DFT results

Bi$_2$Hf$_3$ (R$\bar{3}$m) was studied in r2SCAN+rVV10, where its cell volume per atom equals 25 Å³/atom.

Within r2SCAN, Al$_2$GaN$_4$Sc (Pm) is found to have a cell volume per atom of 12 Å³/atom.

Al$_3$Ga$_2$P$_3$Sb$_2$ (R3m) was studied in r2SCAN+SOC (remark: doubtful: it includes the strain energy of another functional's geometry), where its formation energy per atom equals -0.4 eV/atom.

Within r2SCAN, K$_3$Na$_4$RbS$_4$ (I4mm) (remark: doubtful) is found to have a hole effective mass (harmonic mean over directions) of 1.567 m₀.